Relaxed structures from a DFT study of In on Si's site at the Si core of the 90° Shockley partial in SiC (F-43m)

They can include metastable forms and reference structures, such as a clean host or a free molecule. Learned potentials proposed many of the starting structures, and made any amorphous part.

The defect in the dipole's cell (C288InSi287, charge -1), relaxed in r2SCAN:
576
Lattice="15.0888 -15.1411 0.0158 16.9147 15.1411 -0.0209 0 0 12.3218" pbc="T T T"
C 8.444 -7.885 0.015
Si 15.61 -7.256 0.005
Si 20.906 -7.247 0.005
C 15.645 -5.365 0.006
C 20.926 -5.373 0.008
Si 22.699 -4.781 0.024
Si 6.607 -4.703 0.015
Si 12.09 -4.717 0.003
Si 17.431 -4.733 0.004
C 22.753 -2.895 0.024
C 27.847 -2.914 0.005
C 6.538 -2.822 0.016
C 12.195 -2.835 0.002
C 17.537 -2.844 0.001
Si 2.882 -2.199 0.002
Si 14.028 -2.196 0.002
C 2.639 -0.31 0.009
C 14.304 -0.316 0.004
Si 6.075 0.356 0.041
Si 10.823 0.509 0.017
C 16.277 2.21 -0.002
C 27.272 2.158 0.002
Si 18.076 2.841 -0.006
Si 12.817 2.892 0
C 18.152 4.731 0
C 23.55 4.68 0.027
C 12.869 4.765 0.006
Si 25.353 5.33 0.003
Si 9.345 5.402 -0.003
Si 14.628 5.376 0.003
Si 19.949 5.352 0.004
C 19.966 7.249 0.001
C 9.34 7.256 0.003
C 14.637 7.255 0.006
Si 11.105 7.858 0.022
Si 16.4 7.886 -0.001
Si 21.756 7.884 0.006
C 11.082 9.721 0.048
C 16.364 9.774 -0.005
C 21.733 9.783 -0.005
Si 12.829 10.358 0.005
Si 18.129 10.407 -0.01
C 18.033 12.296 -0.019
Si 23.545 2.756 0.064
Si 24.523 -2.321 0.17
C 25.058 -0.498 0.604
C 26.592 -0.492 1.313
Si 8.802 0.53 1.299
C 13.058 -12.936 1.541
Si 14.824 -12.298 1.543
C 14.743 -10.408 1.545
C 20.031 -10.361 1.533
Si 11.134 -9.804 1.55
Si 16.512 -9.775 1.543
C 11.131 -7.887 1.546
C 16.493 -7.886 1.545
C 21.773 -7.867 1.546
Si 12.932 -7.255 1.548
Si 18.263 -7.249 1.545
C 12.966 -5.355 1.55
C 18.291 -5.366 1.545
C 7.553 -5.31 1.55
Si 9.369 -4.662 1.517
Si 14.771 -4.729 1.547
Si 20.065 -4.749 1.548
C 20.148 -2.865 1.541
C 14.877 -2.838 1.549
C 9.412 -2.74 1.47
Si 16.692 -2.204 1.54
Si 11.336 -2.145 1.521
C 22.171 -0.38 1.49
C 11.718 -0.299 1.538
C 16.935 -0.319 1.529
Si 13.468 0.322 1.539
Si 18.757 0.31 1.5
Si 30.18 0.311 1.503
C 3.264 2.226 1.53
C 13.642 2.216 1.54
C 18.959 2.198 1.528
C 8.435 2.353 1.504
Si 26.273 2.727 1.549
Si 15.418 2.845 1.539
Si 20.793 2.803 1.533
Si 4.985 2.906 1.514
Si 10.197 2.937 1.527
C 15.494 4.734 1.543
C 20.846 4.707 1.542
C 26.246 4.664 1.537
C 10.219 4.797 1.544
Si 6.695 5.418 1.521
Si 11.987 5.379 1.546
Si 17.272 5.365 1.54
C 22.668 7.247 1.548
C 17.29 7.257 1.54
Si 13.747 7.872 1.547
Si 19.071 7.889 1.539
C 13.714 9.75 1.548
C 19.041 9.784 1.534
Si 15.463 10.395 1.535
Si 20.823 10.429 1.532
C 15.371 12.28 1.52
Si 17.112 12.929 1.517
C 16.893 14.82 1.504
Si 23.545 -7.286 1.555
Si 7.547 -7.236 1.559
C 23.541 -5.438 1.561
Si 25.291 -4.834 1.626
C 3.826 -2.817 1.55
Si 21.923 -2.27 1.554
Si 26.966 -2.328 1.553
Si 5.613 -2.14 1.566
C 5.331 -0.255 1.621
Si 3.49 0.338 1.555
Si 22.654 5.326 1.566
C 11.989 7.245 1.557
C 25.263 -2.991 1.715
C 24.385 2.107 1.655
Si 23.92 0.233 1.868
Si 8.598 -2.107 3.04
C 9.095 -0.286 2.965
C 29.279 -0.336 3.003
Si 21.338 0.269 3.019
Si 27.405 0.265 2.959
Si 7.568 2.97 3.035
C 15.716 -12.929 3.084
Si 17.468 -12.29 3.087
C 12.053 -10.422 3.087
C 17.397 -10.404 3.085
Si 13.839 -9.784 3.086
Si 19.151 -9.759 3.082
C 8.445 -7.892 3.095
C 13.825 -7.889 3.087
C 19.131 -7.885 3.085
Si 15.61 -7.258 3.085
Si 20.893 -7.266 3.086
Si 10.238 -7.232 3.086
C 15.645 -5.367 3.086
C 20.902 -5.409 3.088
C 10.258 -5.307 3.077
Si 22.668 -4.841 3.094
Si 12.079 -4.701 3.088
Si 17.43 -4.734 3.084
Si 6.653 -4.642 3.091
C 22.676 -3.015 3.09
C 27.848 -2.902 3.1
C 12.16 -2.804 3.097
C 17.533 -2.846 3.082
C 6.646 -2.678 3.087
Si 2.865 -2.2 3.081
Si 14.014 -2.188 3.089
Si 19.322 -2.222 3.078
C 2.612 -0.311 3.07
C 14.276 -0.305 3.104
C 19.544 -0.334 3.058
Si 0.821 0.319 3.06
Si 10.867 0.342 3.076
Si 16.088 0.323 3.082
C 11.014 2.235 3.065
C 16.28 2.21 3.078
C 21.657 2.156 3.096
C 27.247 2.163 3.062
C 5.819 2.362 3.069
Si 18.081 2.838 3.073
Si 29.038 2.819 3.057
Si 12.785 2.851 3.075
C 12.845 4.734 3.085
C 18.157 4.732 3.078
C 23.547 4.678 3.127
C 7.575 4.822 3.058
Si 25.355 5.325 3.085
Si 9.342 5.403 3.077
Si 14.615 5.36 3.082
Si 19.954 5.355 3.081
C 14.628 7.243 3.085
C 9.338 7.258 3.086
C 19.976 7.26 3.078
Si 11.106 7.848 3.103
Si 16.394 7.88 3.08
Si 21.771 7.902 3.083
C 11.09 9.702 3.13
C 16.358 9.767 3.075
C 21.762 9.824 3.073
Si 12.826 10.358 3.093
Si 18.123 10.404 3.071
C 18.023 12.292 3.059
Si 14.465 12.916 3.052
Si 6.016 0.51 3.194
Si 23.533 2.756 3.184
Si 24.357 -2.346 3.267
C 23.845 -0.512 3.731
Si 8.096 0.519 4.274
C 22.305 -0.5 4.404
C 26.736 -0.38 4.545
C 13.041 -12.94 4.619
Si 14.814 -12.303 4.624
C 14.737 -10.412 4.627
C 20.028 -10.359 4.632
Si 11.153 -9.781 4.629
Si 16.508 -9.778 4.627
C 11.141 -7.873 4.626
C 16.49 -7.89 4.626
C 21.775 -7.869 4.627
Si 18.259 -7.253 4.624
Si 23.545 -7.279 4.64
Si 7.545 -7.239 4.634
Si 12.937 -7.248 4.626
C 12.97 -5.351 4.625
C 18.286 -5.374 4.624
C 23.543 -5.424 4.646
C 7.551 -5.315 4.628
Si 20.059 -4.763 4.625
Si 9.363 -4.666 4.629
Si 14.773 -4.729 4.625
C 20.135 -2.889 4.621
C 3.803 -2.838 4.617
C 14.879 -2.839 4.625
C 9.4 -2.741 4.634
Si 21.906 -2.326 4.611
Si 26.961 -2.272 4.63
Si 16.692 -2.204 4.622
Si 5.572 -2.149 4.611
C 5.152 -0.289 4.616
C 16.926 -0.319 4.621
Si 3.412 0.327 4.626
Si 13.424 0.337 4.649
Si 18.734 0.314 4.603
Si 30.153 0.307 4.564
C 3.253 2.225 4.615
C 13.631 2.22 4.623
C 18.944 2.203 4.617
C 8.434 2.33 4.562
Si 15.416 2.843 4.618
Si 20.772 2.817 4.62
Si 26.343 2.806 4.635
Si 4.977 2.91 4.62
Si 10.191 2.9 4.601
C 15.49 4.732 4.622
C 20.838 4.716 4.626
C 26.282 4.709 4.62
C 10.214 4.769 4.613
Si 22.647 5.337 4.647
Si 6.695 5.411 4.604
Si 11.981 5.368 4.627
Si 17.271 5.361 4.619
C 11.985 7.236 4.639
C 17.287 7.252 4.619
C 22.664 7.252 4.628
Si 13.745 7.865 4.627
Si 19.068 7.882 4.618
C 13.714 9.74 4.627
C 19.034 9.774 4.611
Si 15.46 10.393 4.613
Si 20.813 10.417 4.611
C 15.366 12.283 4.598
Si 17.107 12.928 4.596
C 16.88 14.821 4.572
Si 25.3 -4.825 4.684
C 25.278 -2.972 4.739
Si 11.291 -2.151 4.654
C 11.573 -0.268 4.697
C 24.56 2.141 4.74
Si 24.991 0.26 4.952
C 7.802 -0.28 5.963
Si 21.512 0.26 6.046
C 6.524 -2.829 6.145
Si 8.308 -2.133 6.101
C 19.634 -0.337 6.1
C 29.364 -0.34 6.123
Si 6.015 0.337 6.111
Si 27.571 0.263 6.079
C 5.875 2.247 6.133
C 21.69 2.157 6.136
Si 7.583 2.943 6.11
C 7.576 4.8 6.135
C 18.022 12.29 6.139
Si 14.472 12.906 6.141
C 15.714 -12.93 6.166
Si 17.469 -12.293 6.172
C 12.057 -10.416 6.171
C 17.398 -10.401 6.168
Si 13.842 -9.781 6.169
Si 19.15 -9.739 6.165
C 8.444 -7.886 6.176
C 13.826 -7.886 6.167
C 19.136 -7.864 6.164
Si 15.611 -7.257 6.167
Si 10.241 -7.239 6.168
Si 20.905 -7.247 6.166
C 15.646 -5.366 6.166
C 20.926 -5.374 6.169
C 10.268 -5.325 6.16
Si 22.699 -4.781 6.184
Si 6.601 -4.709 6.162
Si 12.087 -4.712 6.167
Si 17.432 -4.734 6.164
C 22.753 -2.896 6.184
C 27.845 -2.916 6.167
C 12.183 -2.818 6.171
C 17.538 -2.845 6.16
Si 2.865 -2.204 6.164
Si 14.024 -2.197 6.167
Si 19.335 -2.219 6.152
C 2.592 -0.317 6.167
C 14.272 -0.314 6.174
Si 0.806 0.316 6.151
Si 16.08 0.32 6.157
C 16.27 2.209 6.161
C 27.271 2.157 6.164
C 11.063 2.343 6.161
Si 18.073 2.839 6.156
Si 23.545 2.755 6.224
Si 29.049 2.829 6.153
Si 12.816 2.894 6.164
C 18.15 4.729 6.161
C 23.55 4.679 6.188
C 12.864 4.762 6.168
Si 19.947 5.35 6.164
Si 25.353 5.329 6.164
Si 9.342 5.391 6.152
Si 14.625 5.374 6.164
C 9.339 7.247 6.16
C 19.964 7.246 6.161
C 14.633 7.252 6.166
Si 11.103 7.853 6.182
Si 16.397 7.883 6.16
Si 21.754 7.88 6.164
C 11.081 9.717 6.208
C 16.359 9.769 6.154
C 21.728 9.777 6.153
Si 12.827 10.355 6.165
Si 18.123 10.402 6.15
Si 24.523 -2.321 6.33
Si 10.889 0.497 6.305
C 25.058 -0.498 6.765
Si 8.768 0.53 7.328
C 26.593 -0.492 7.475
C 9.388 -2.713 7.636
C 5.233 -0.37 7.572
C 22.172 -0.38 7.649
C 8.453 2.35 7.635
C 13.059 -12.937 7.705
Si 14.825 -12.3 7.709
C 14.743 -10.41 7.709
C 20.034 -10.358 7.686
Si 11.134 -9.804 7.712
Si 16.514 -9.777 7.709
C 11.131 -7.887 7.709
C 16.494 -7.887 7.707
C 21.776 -7.87 7.702
Si 12.933 -7.256 7.708
Si 18.264 -7.25 7.707
Si 23.547 -7.284 7.713
Si 7.544 -7.235 7.717
C 12.968 -5.358 7.707
C 18.292 -5.367 7.705
C 23.542 -5.436 7.72
C 7.546 -5.307 7.705
Si 9.36 -4.653 7.679
Si 14.773 -4.732 7.707
Si 20.066 -4.749 7.708
C 3.797 -2.857 7.706
C 20.149 -2.865 7.701
C 14.881 -2.841 7.706
Si 21.923 -2.269 7.714
Si 26.967 -2.327 7.714
Si 5.571 -2.188 7.677
Si 11.318 -2.151 7.703
Si 16.696 -2.205 7.698
C 16.944 -0.32 7.681
Si 3.484 0.316 7.691
Si 13.471 0.328 7.735
Si 18.762 0.309 7.656
Si 30.181 0.31 7.67
C 3.282 2.216 7.688
C 13.634 2.218 7.709
C 18.959 2.198 7.688
Si 26.272 2.727 7.711
Si 15.415 2.844 7.705
Si 20.793 2.802 7.693
Si 5.01 2.903 7.677
Si 10.199 2.959 7.69
C 15.49 4.732 7.704
C 20.845 4.705 7.702
C 26.246 4.665 7.699
C 10.223 4.808 7.703
Si 22.654 5.325 7.726
Si 6.702 5.412 7.678
Si 11.99 5.384 7.708
Si 17.269 5.362 7.702
C 11.99 7.248 7.719
C 22.666 7.245 7.708
C 17.285 7.251 7.701
Si 13.748 7.873 7.708
Si 19.064 7.879 7.699
C 13.714 9.751 7.709
C 19.029 9.769 7.693
Si 15.462 10.394 7.696
Si 20.808 10.406 7.692
C 15.371 12.279 7.682
Si 17.111 12.926 7.68
C 16.895 14.818 7.676
Si 25.292 -4.834 7.786
C 11.694 -0.29 7.784
C 24.385 2.107 7.816
C 25.264 -2.99 7.875
Si 23.92 0.233 8.028
C 8.803 -0.233 9.099
Si 27.406 0.265 9.122
C 15.73 -12.932 9.246
Si 17.488 -12.299 9.247
C 12.054 -10.423 9.248
C 17.405 -10.409 9.246
Si 13.84 -9.785 9.247
Si 19.16 -9.762 9.243
C 13.826 -7.89 9.247
C 19.134 -7.886 9.245
Si 15.611 -7.259 9.246
Si 20.896 -7.268 9.245
Si 10.235 -7.229 9.247
C 15.646 -5.368 9.245
C 20.903 -5.41 9.247
C 10.254 -5.299 9.237
Si 6.638 -4.654 9.249
Si 12.082 -4.709 9.245
Si 17.431 -4.735 9.245
C 12.169 -2.822 9.247
C 17.535 -2.847 9.241
C 6.606 -2.705 9.241
Si 2.873 -2.214 9.244
Si 14.024 -2.192 9.248
Si 19.324 -2.221 9.238
Si 8.528 -2.109 9.203
C 2.651 -0.32 9.24
C 19.547 -0.334 9.216
C 29.282 -0.336 9.168
Si 0.846 0.316 9.228
Si 16.11 0.32 9.236
Si 21.34 0.269 9.179
C 16.285 2.209 9.238
C 27.247 2.163 9.223
C 10.993 2.257 9.24
C 5.885 2.461 9.218
Si 18.083 2.838 9.233
Si 29.039 2.818 9.219
Si 12.781 2.854 9.248
Si 7.605 2.998 9.2
C 12.844 4.737 9.249
C 18.157 4.731 9.238
C 7.606 4.847 9.214
Si 25.353 5.327 9.246
Si 9.356 5.431 9.24
Si 14.615 5.36 9.245
Si 19.953 5.352 9.242
C 14.628 7.244 9.246
C 9.346 7.279 9.244
C 19.973 7.254 9.239
Si 16.394 7.878 9.241
Si 21.767 7.894 9.244
C 16.357 9.767 9.236
C 21.753 9.807 9.233
Si 18.122 10.399 9.232
C 18.025 12.289 9.221
Si 14.468 12.918 9.214
C 8.442 -7.887 9.256
Si 22.669 -4.84 9.254
C 22.676 -3.015 9.25
C 27.85 -2.899 9.262
C 14.318 -0.312 9.253
In 6.33 0.371 9.25
Si 10.814 0.377 9.318
C 21.658 2.156 9.256
Si 23.533 2.757 9.345
C 23.547 4.679 9.288
Si 11.113 7.859 9.265
C 11.094 9.71 9.291
Si 12.83 10.363 9.255
Si 24.357 -2.345 9.428
C 23.844 -0.511 9.892
C 22.304 -0.5 10.565
C 26.735 -0.379 10.706
Si 30.162 0.308 10.726
C 16.897 14.821 10.737
C 13.046 -12.939 10.779
Si 14.821 -12.304 10.783
C 14.74 -10.413 10.787
C 20.038 -10.355 10.797
Si 11.152 -9.781 10.789
Si 16.513 -9.78 10.785
C 11.141 -7.873 10.784
C 16.492 -7.89 10.786
C 21.78 -7.865 10.787
Si 12.938 -7.25 10.785
Si 18.261 -7.255 10.785
Si 23.549 -7.273 10.802
Si 7.545 -7.234 10.797
C 12.972 -5.356 10.783
C 18.287 -5.374 10.786
C 23.545 -5.418 10.807
C 7.548 -5.306 10.791
Si 20.06 -4.763 10.785
Si 25.302 -4.821 10.845
Si 9.361 -4.652 10.788
Si 14.774 -4.73 10.785
C 3.801 -2.857 10.781
C 20.135 -2.889 10.782
C 14.884 -2.842 10.784
C 9.393 -2.71 10.789
Si 21.906 -2.326 10.772
Si 26.961 -2.27 10.791
Si 5.574 -2.181 10.812
Si 11.326 -2.158 10.802
Si 16.695 -2.204 10.782
C 11.679 -0.315 10.823
C 16.939 -0.318 10.78
Si 3.493 0.319 10.788
Si 13.465 0.316 10.792
Si 18.74 0.314 10.763
C 3.288 2.218 10.771
C 13.637 2.212 10.781
C 18.948 2.204 10.777
C 8.427 2.405 10.759
Si 15.418 2.841 10.778
Si 20.774 2.818 10.781
Si 26.342 2.807 10.796
Si 5.017 2.906 10.77
Si 10.193 2.949 10.784
C 15.492 4.731 10.783
C 20.839 4.717 10.787
C 26.281 4.71 10.781
C 10.224 4.809 10.776
Si 22.647 5.338 10.809
Si 6.706 5.415 10.763
Si 11.989 5.384 10.793
Si 17.271 5.36 10.78
C 11.993 7.249 10.801
C 17.287 7.25 10.78
C 22.664 7.253 10.79
Si 13.75 7.872 10.789
Si 19.066 7.879 10.779
C 13.719 9.746 10.788
C 19.032 9.769 10.772
Si 15.464 10.397 10.775
Si 20.811 10.407 10.771
C 15.372 12.287 10.76
Si 17.115 12.929 10.758
C 25.279 -2.969 10.9
C 5.224 -0.365 10.935
Si 8.773 0.585 10.882
C 24.559 2.142 10.901
Si 24.99 0.26 11.113
Si 21.511 0.26 12.21
Si 27.571 0.264 12.238
C 15.722 -12.929 12.323
Si 17.479 -12.294 12.321
C 12.058 -10.415 12.33
C 17.402 -10.402 12.325
Si 13.842 -9.78 12.328
Si 19.154 -9.74 12.323
C 13.825 -7.885 12.328
C 19.138 -7.864 12.327
Si 10.241 -7.238 12.325
C 10.269 -5.326 12.314
Si 19.334 -2.219 12.315
Si 8.325 -2.134 12.296
C 7.828 -0.281 12.263
C 19.633 -0.337 12.264
C 29.364 -0.339 12.28
Si 0.831 0.319 12.311
Si 16.091 0.321 12.315
C 21.69 2.157 12.298
C 5.879 2.256 12.315
C 11.068 2.362 12.313
Si 29.05 2.829 12.311
Si 7.575 2.968 12.299
C 7.576 4.82 12.309
Si 14.473 12.908 12.301
